DFT results

compound  symmetry  functional  remark  result
ZrSnO<sub>4</sub>  Pnc2  DFT (r2SCAN)  without LO-TO splitting  highest Γ-point phonon frequency 758 1/cm
NH3OF4  P1  the Bethe-Salpeter equation for an X-ray absorption spectrum (on r2SCAN's bands)  -  O K-edge XANES first-peak cross section (BSE) 9.278 Mb